Relaxed structures from a DFT study of HCOO adsorbed on Ru(0001) precovered with 1.3 dmpd per nm²

They can include metastable forms and reference structures, such as a clean host or a free molecule. Learned potentials proposed many of the starting structures, and made any amorphous part.

A slab (C15H23O2Ru100), relaxed in rev-vdW-DF2 with the first 50 atoms held:
140
Lattice="13.5531 0 0 -6.7765 11.7373 0 0 0 25" pbc="T T F"
Ru 0 1.565 6
Ru 2.711 1.565 6
Ru 5.421 1.565 6
Ru 8.132 1.565 6
Ru 10.842 1.565 6
Ru -1.355 3.912 6
Ru 1.355 3.912 6
Ru 4.066 3.912 6
Ru 6.777 3.912 6
Ru 9.487 3.912 6
Ru -2.711 6.26 6
Ru 0 6.26 6
Ru 2.711 6.26 6
Ru 5.421 6.26 6
Ru 8.132 6.26 6
Ru -4.066 8.607 6
Ru -1.355 8.607 6
Ru 1.355 8.607 6
Ru 4.066 8.607 6
Ru 6.776 8.607 6
Ru -5.421 10.955 6
Ru -2.711 10.955 6
Ru 0 10.955 6
Ru 2.711 10.955 6
Ru 5.421 10.955 6
Ru 1.355 0.782 8.138
Ru 4.066 0.782 8.138
Ru 6.777 0.782 8.138
Ru 9.487 0.782 8.138
Ru 12.198 0.782 8.138
Ru 0 3.13 8.138
Ru 2.711 3.13 8.138
Ru 5.421 3.13 8.138
Ru 8.132 3.13 8.138
Ru 10.843 3.13 8.138
Ru -1.355 5.477 8.138
Ru 1.355 5.477 8.138
Ru 4.066 5.477 8.138
Ru 6.777 5.477 8.138
Ru 9.487 5.477 8.138
Ru -2.711 7.825 8.138
Ru 0 7.825 8.138
Ru 2.711 7.825 8.138
Ru 5.421 7.825 8.138
Ru 8.132 7.825 8.138
Ru -4.066 10.172 8.138
Ru -1.355 10.172 8.138
Ru 1.355 10.172 8.138
Ru 4.066 10.172 8.138
Ru 6.777 10.172 8.138
Ru 5.428 1.575 10.233
Ru 8.141 6.255 10.226
Ru -1.349 8.602 10.246
Ru 4.07 8.611 10.248
Ru 0.002 1.566 10.283
Ru 2.71 1.562 10.264
Ru 8.138 1.561 10.28
Ru 10.841 1.564 10.268
Ru -1.351 3.904 10.281
Ru 1.35 3.908 10.278
Ru 4.065 3.908 10.276
Ru 6.77 3.918 10.277
Ru 9.485 3.917 10.274
Ru -2.712 6.25 10.288
Ru -0.005 6.256 10.277
Ru 2.714 6.263 10.285
Ru 5.433 6.26 10.262
Ru -4.063 8.618 10.291
Ru 1.346 8.604 10.282
Ru 6.764 8.598 10.277
Ru -5.426 10.954 10.281
Ru -2.711 10.963 10.263
Ru -0.011 10.951 10.282
Ru 2.707 10.952 10.276
Ru 5.412 10.953 10.28
Ru 1.333 0.775 12.322
Ru 6.801 0.786 12.348
Ru 9.489 0.777 12.337
Ru 12.191 0.76 12.326
Ru 2.706 3.148 12.321
Ru 5.399 3.127 12.335
Ru 8.152 3.11 12.323
Ru 10.795 3.1 12.316
Ru 4.046 5.437 12.343
Ru 1.403 5.498 12.314
Ru 9.484 5.455 12.34
Ru -2.719 7.804 12.342
Ru 8.141 7.839 12.336
Ru -4.109 10.176 12.347
Ru 1.361 10.203 12.321
Ru 6.809 10.198 12.331
Ru 4.047 0.801 12.423
Ru 0.003 3.124 12.379
Ru -1.364 5.436 12.361
Ru 6.789 5.444 12.43
Ru 0.045 7.8 12.354
Ru 2.676 7.827 12.363
Ru 4.056 10.213 12.368
Ru 5.408 7.858 12.47
Ru -1.336 10.134 12.465
C 7.923 6.325 14.124
C -1.408 8.54 14.072
C 4.038 8.594 14.098
C 5.314 1.29 14.169
H 6.348 0.837 14.3
H 8.052 7.453 14.264
H -2.403 7.995 14.289
C -2.511 10.736 14.347
C 5.42 6.57 14.379
H 3.094 8 14.351
C 4.174 0.453 14.532
O -0.108 3.326 14.496
O -1.253 5.29 14.484
C 6.638 5.769 14.548
H 4.482 5.979 14.529
H -0.586 7.879 14.456
H 3.891 9.65 14.454
H -3.498 10.211 14.472
H 5.314 2.3 14.613
H 8.815 5.826 14.559
C 5.294 8 14.582
C -1.338 9.914 14.583
C -0.673 4.312 15.048
H 6.251 9.845 15.18
H 0.727 9.874 15.221
H 2.135 0.49 15.257
H 2.942 2.074 15.275
H 7.395 3.889 15.321
C 3.098 0.996 15.439
H 5.633 4.132 15.528
C 6.613 4.633 15.539
C 6.136 8.807 15.536
C -0.25 10.246 15.572
H 7.136 8.386 15.695
H -0.158 11.32 15.77
H -0.663 4.325 16.156
H 3.371 0.838 16.5
H 5.631 8.841 16.519
H -0.477 9.749 16.534
H 6.775 5.019 16.563

A slab (C15H23O2Ru100), relaxed in rev-vdW-DF2 with the first 50 atoms held:
140
Lattice="13.5531 0 0 -6.7765 11.7373 0 0 0 25" pbc="T T F"
Ru 0 1.565 6
Ru 2.711 1.565 6
Ru 5.421 1.565 6
Ru 8.132 1.565 6
Ru 10.842 1.565 6
Ru -1.355 3.912 6
Ru 1.355 3.912 6
Ru 4.066 3.912 6
Ru 6.777 3.912 6
Ru 9.487 3.912 6
Ru -2.711 6.26 6
Ru 0 6.26 6
Ru 2.711 6.26 6
Ru 5.421 6.26 6
Ru 8.132 6.26 6
Ru -4.066 8.607 6
Ru -1.355 8.607 6
Ru 1.355 8.607 6
Ru 4.066 8.607 6
Ru 6.776 8.607 6
Ru -5.421 10.955 6
Ru -2.711 10.955 6
Ru 0 10.955 6
Ru 2.711 10.955 6
Ru 5.421 10.955 6
Ru 1.355 0.782 8.138
Ru 4.066 0.782 8.138
Ru 6.777 0.782 8.138
Ru 9.487 0.782 8.138
Ru 12.198 0.782 8.138
Ru 0 3.13 8.138
Ru 2.711 3.13 8.138
Ru 5.421 3.13 8.138
Ru 8.132 3.13 8.138
Ru 10.843 3.13 8.138
Ru -1.355 5.477 8.138
Ru 1.355 5.477 8.138
Ru 4.066 5.477 8.138
Ru 6.777 5.477 8.138
Ru 9.487 5.477 8.138
Ru -2.711 7.825 8.138
Ru 0 7.825 8.138
Ru 2.711 7.825 8.138
Ru 5.421 7.825 8.138
Ru 8.132 7.825 8.138
Ru -4.066 10.172 8.138
Ru -1.355 10.172 8.138
Ru 1.355 10.172 8.138
Ru 4.066 10.172 8.138
Ru 6.777 10.172 8.138
Ru -2.704 10.966 10.231
Ru 0.002 1.569 10.273
Ru 2.715 1.563 10.27
Ru 5.421 1.566 10.282
Ru 8.134 1.568 10.272
Ru 10.842 1.564 10.269
Ru -1.353 3.907 10.296
Ru 1.356 3.91 10.274
Ru 4.069 3.904 10.266
Ru 6.775 3.917 10.255
Ru 9.491 3.908 10.286
Ru 5.42 6.25 10.268
Ru -2.706 6.256 10.25
Ru -0.003 6.258 10.281
Ru 2.708 6.26 10.272
Ru 8.129 6.26 10.302
Ru -4.068 8.616 10.262
Ru -1.365 8.608 10.283
Ru 1.355 8.613 10.278
Ru 4.064 8.599 10.262
Ru 6.767 8.605 10.277
Ru -5.419 10.951 10.269
Ru 0.01 10.957 10.286
Ru 2.707 10.954 10.276
Ru 5.421 10.953 10.28
Ru 9.511 0.736 12.327
Ru 12.205 0.73 12.314
Ru 1.339 0.78 12.315
Ru 4.028 0.77 12.338
Ru 2.691 3.107 12.34
Ru 8.142 3.115 12.348
Ru -1.318 5.492 12.338
Ru 1.338 5.502 12.337
Ru 6.782 5.516 12.346
Ru 0.044 7.846 12.329
Ru 5.426 7.85 12.33
Ru 8.081 7.823 12.35
Ru 2.702 7.859 12.33
Ru -1.336 10.174 12.345
Ru 1.357 10.171 12.341
Ru 4.066 10.164 12.336
Ru 6.745 10.175 12.328
Ru 6.83 0.774 12.358
Ru -0.012 3.12 12.377
Ru 5.421 3.069 12.444
Ru 10.848 3.093 12.366
Ru 4.039 5.497 12.404
Ru 9.463 5.46 12.353
Ru -4.088 10.189 12.42
Ru -2.693 7.796 12.469
C 6.819 2.481 14.142
C -2.757 6.244 14.077
C -2.805 10.718 14.146
C 2.891 4.69 14.162
H 7.754 3.111 14.337
H 2.774 3.575 14.317
C 5.408 4.522 14.321
H 9.819 5.688 14.315
H -1.77 10.266 14.292
H -1.904 5.609 14.434
C -3.86 8.435 14.361
O 11.062 3.046 14.491
O -0.217 3.089 14.503
H 6.343 5.13 14.47
C 4.175 5.288 14.525
H 8.71 7.911 14.496
C -3.947 9.889 14.532
H 3.967 -0.001 14.577
H 6.987 1.47 14.574
C 5.557 3.099 14.574
H 2 5.189 14.595
C -2.682 7.619 14.587
C -1.356 3.036 15.055
H 5.131 7.098 15.225
H 3.353 7.171 15.209
H -0.614 7.572 15.217
H 7.581 9.942 15.288
H -5.159 11.524 15.272
H 3.664 2.304 15.386
C 4.214 6.512 15.403
C -5.006 10.447 15.449
C 4.732 2.388 15.625
C -1.588 7.95 15.57
H 5.121 1.372 15.784
H -1.488 9.024 15.763
H -1.361 2.976 16.162
H 4.195 6.22 16.47
H -1.815 7.461 16.535
H -4.716 10.303 16.507
H 4.815 2.929 16.584

A slab (C15H23O2Ru100), relaxed in rev-vdW-DF2 with the first 50 atoms held:
140
Lattice="13.5531 0 0 -6.7765 11.7373 0 0 0 25" pbc="T T F"
Ru 0 1.565 6
Ru 2.711 1.565 6
Ru 5.421 1.565 6
Ru 8.132 1.565 6
Ru 10.842 1.565 6
Ru -1.355 3.912 6
Ru 1.355 3.912 6
Ru 4.066 3.912 6
Ru 6.777 3.912 6
Ru 9.487 3.912 6
Ru -2.711 6.26 6
Ru 0 6.26 6
Ru 2.711 6.26 6
Ru 5.421 6.26 6
Ru 8.132 6.26 6
Ru -4.066 8.607 6
Ru -1.355 8.607 6
Ru 1.355 8.607 6
Ru 4.066 8.607 6
Ru 6.776 8.607 6
Ru -5.421 10.955 6
Ru -2.711 10.955 6
Ru 0 10.955 6
Ru 2.711 10.955 6
Ru 5.421 10.955 6
Ru 1.355 0.782 8.138
Ru 4.066 0.782 8.138
Ru 6.777 0.782 8.138
Ru 9.487 0.782 8.138
Ru 12.198 0.782 8.138
Ru 0 3.13 8.138
Ru 2.711 3.13 8.138
Ru 5.421 3.13 8.138
Ru 8.132 3.13 8.138
Ru 10.843 3.13 8.138
Ru -1.355 5.477 8.138
Ru 1.355 5.477 8.138
Ru 4.066 5.477 8.138
Ru 6.777 5.477 8.138
Ru 9.487 5.477 8.138
Ru -2.711 7.825 8.138
Ru 0 7.825 8.138
Ru 2.711 7.825 8.138
Ru 5.421 7.825 8.138
Ru 8.132 7.825 8.138
Ru -4.066 10.172 8.138
Ru -1.355 10.172 8.138
Ru 1.355 10.172 8.138
Ru 4.066 10.172 8.138
Ru 6.777 10.172 8.138
Ru 5.43 1.573 10.235
Ru 2.704 6.262 10.226
Ru -1.349 8.602 10.245
Ru 6.774 8.61 10.245
Ru 0.005 1.564 10.277
Ru 2.713 1.562 10.267
Ru 8.14 1.565 10.279
Ru 10.839 1.568 10.274
Ru -1.355 3.902 10.28
Ru 1.354 3.915 10.275
Ru 4.071 3.917 10.271
Ru 6.773 3.913 10.278
Ru 9.489 3.911 10.275
Ru -2.711 6.253 10.277
Ru -0.003 6.254 10.284
Ru 5.414 6.261 10.265
Ru 8.13 6.255 10.286
Ru -4.06 8.609 10.293
Ru 1.35 8.615 10.275
Ru 4.079 8.599 10.282
Ru -5.422 10.959 10.282
Ru -2.706 10.964 10.26
Ru -0.005 10.953 10.285
Ru 2.708 10.952 10.275
Ru 5.425 10.955 10.28
Ru 1.34 0.777 12.321
Ru 6.796 0.793 12.35
Ru 9.493 0.775 12.34
Ru 12.192 0.765 12.325
Ru 2.715 3.12 12.307
Ru 5.426 3.128 12.331
Ru 8.154 3.142 12.338
Ru 10.797 3.103 12.322
Ru 6.801 5.43 12.344
Ru 1.391 5.487 12.319
Ru 9.47 5.474 12.327
Ru 0.027 7.811 12.342
Ru 2.694 7.845 12.34
Ru -4.064 10.194 12.338
Ru 1.399 10.183 12.326
Ru 4.037 10.209 12.331
Ru 4.048 0.806 12.432
Ru 0.009 3.12 12.377
Ru -1.352 5.435 12.359
Ru 4.059 5.452 12.443
Ru -2.736 7.783 12.352
Ru 8.166 7.818 12.355
Ru 6.792 10.214 12.364
Ru 5.447 7.863 12.474
Ru -1.33 10.131 12.462
C 2.934 6.36 14.136
C -1.396 8.487 14.072
C 6.816 8.622 14.091
C 5.304 1.252 14.197
H 6.341 0.8 14.306
H 2.802 7.489 14.272
H -2.381 7.939 14.308
H 7.759 8.022 14.34
C -2.488 10.681 14.33
C 5.439 6.607 14.384
H -0.569 7.827 14.446
H 6.974 9.68 14.442
H -3.475 10.143 14.436
C 4.173 0.394 14.534
O -0.103 3.311 14.502
O -1.218 5.292 14.482
H 6.378 6.017 14.534
C 4.222 5.808 14.557
H 2.048 5.862 14.582
C 5.564 8.036 14.585
C -1.319 9.862 14.578
H 5.303 2.25 14.661
C -0.66 4.304 15.051
H 0.745 9.827 15.221
H 4.58 9.879 15.155
H 2.147 0.325 15.281
H 2.86 1.947 15.289
H 3.429 3.982 15.399
C 3.083 0.884 15.453
H 5.207 4.149 15.524
C 4.719 8.85 15.531
C 4.25 4.693 15.567
C -0.235 10.194 15.571
H 3.729 8.414 15.71
H -0.146 11.268 15.772
H -0.662 4.317 16.159
H 3.375 0.744 16.511
H 5.235 8.914 16.506
H -0.463 9.694 16.53
H 4.149 5.103 16.59

A slab (C15H23O2Ru100), relaxed in rev-vdW-DF2 with the first 50 atoms held:
140
Lattice="13.5531 0 0 -6.7765 11.7373 0 0 0 25" pbc="T T F"
Ru 0 1.565 6
Ru 2.711 1.565 6
Ru 5.421 1.565 6
Ru 8.132 1.565 6
Ru 10.842 1.565 6
Ru -1.355 3.912 6
Ru 1.355 3.912 6
Ru 4.066 3.912 6
Ru 6.777 3.912 6
Ru 9.487 3.912 6
Ru -2.711 6.26 6
Ru 0 6.26 6
Ru 2.711 6.26 6
Ru 5.421 6.26 6
Ru 8.132 6.26 6
Ru -4.066 8.607 6
Ru -1.355 8.607 6
Ru 1.355 8.607 6
Ru 4.066 8.607 6
Ru 6.776 8.607 6
Ru -5.421 10.955 6
Ru -2.711 10.955 6
Ru 0 10.955 6
Ru 2.711 10.955 6
Ru 5.421 10.955 6
Ru 1.355 0.782 8.138
Ru 4.066 0.782 8.138
Ru 6.777 0.782 8.138
Ru 9.487 0.782 8.138
Ru 12.198 0.782 8.138
Ru 0 3.13 8.138
Ru 2.711 3.13 8.138
Ru 5.421 3.13 8.138
Ru 8.132 3.13 8.138
Ru 10.843 3.13 8.138
Ru -1.355 5.477 8.138
Ru 1.355 5.477 8.138
Ru 4.066 5.477 8.138
Ru 6.777 5.477 8.138
Ru 9.487 5.477 8.138
Ru -2.711 7.825 8.138
Ru 0 7.825 8.138
Ru 2.711 7.825 8.138
Ru 5.421 7.825 8.138
Ru 8.132 7.825 8.138
Ru -4.066 10.172 8.138
Ru -1.355 10.172 8.138
Ru 1.355 10.172 8.138
Ru 4.066 10.172 8.138
Ru 6.777 10.172 8.138
Ru 0.004 6.255 10.248
Ru 0.006 10.962 10.231
Ru 0 1.556 10.252
Ru 2.708 1.567 10.288
Ru 5.426 1.557 10.279
Ru 8.127 1.567 10.276
Ru 10.842 1.567 10.278
Ru -1.359 3.912 10.271
Ru 1.365 3.909 10.271
Ru 4.069 3.91 10.288
Ru 6.774 3.91 10.277
Ru 9.481 3.908 10.277
Ru -2.709 6.26 10.28
Ru 2.707 6.256 10.28
Ru 5.419 6.254 10.284
Ru 8.131 6.256 10.282
Ru -4.073 8.607 10.264
Ru -1.352 8.617 10.263
Ru 1.346 8.599 10.278
Ru 4.059 8.6 10.272
Ru 6.777 8.603 10.273
Ru -2.707 10.946 10.28
Ru -5.431 10.953 10.277
Ru 2.72 10.96 10.274
Ru 5.416 10.958 10.264
Ru 1.409 0.777 12.349
Ru 4.026 0.766 12.319
Ru 6.789 0.792 12.347
Ru 9.461 0.796 12.323
Ru 0.008 3.113 12.345
Ru 2.678 3.11 12.32
Ru 8.143 3.119 12.329
Ru 1.364 5.442 12.343
Ru 6.829 5.495 12.323
Ru 9.482 5.474 12.335
Ru -2.761 7.83 12.34
Ru 2.721 7.828 12.318
Ru 5.42 7.805 12.344
Ru 8.171 7.799 12.334
Ru 4.033 10.138 12.343
Ru -4.064 10.165 12.326
Ru 1.383 10.174 12.339
Ru 12.146 0.807 12.447
Ru 5.418 3.123 12.375
Ru 10.822 3.16 12.354
Ru -1.373 5.474 12.354
Ru 4.065 5.474 12.378
Ru 6.777 10.132 12.418
Ru -1.371 10.186 12.434
Ru 0.025 7.791 12.475
C -1.28 2.304 14.127
C -0.017 6.249 14.103
C 5.456 9.534 14.142
C -0.022 10.763 14.113
H -0.27 2.787 14.35
H 4.426 9.992 14.292
H 1.027 10.326 14.259
C 13.319 0.069 14.37
H 0.82 5.581 14.444
H -1.01 5.744 14.354
C -1.05 8.465 14.4
H 6.756 0.051 14.546
H 0.751 0.576 14.531
H 11.463 2.959 14.524
O 5.296 3.308 14.494
O 4.174 5.287 14.502
C 6.597 10.355 14.542
C 12.152 0.907 14.567
C 0.122 7.632 14.583
H -2.03 7.955 14.561
H 5.444 8.514 14.582
C -1.133 9.922 14.554
C 4.74 4.297 15.055
H 2.206 7.479 15.14
H 10.074 0.994 15.163
H 7.848 8.73 15.244
H -2.377 11.526 15.313
H -4.991 10.359 15.406
C 11.033 0.585 15.528
C 1.274 7.947 15.502
C 7.628 9.785 15.476
H -3.063 9.887 15.496
C -2.135 10.474 15.531
H 1.45 9.023 15.622
H 4.129 11.248 15.706
H 4.749 4.298 16.163
H 11.251 1.058 16.503
H 1.059 7.533 16.505
H 7.27 9.846 16.522
H -1.737 10.414 16.562
